First-principles data

With optB88-vdW//rev-vdW-DF2, we obtain for the reaction RhCp(CO)2* → Rh(CO)2* + (Cp)* on Rh(211) precovered with 7.9 NH per nm² (1.78 nm² cell) (remark: the same calculation in rev-vdW-DF2 missed its lab check on clean surfaces' barriers) a transition-state energy relative to the gas-phase reactant of -1.94 eV.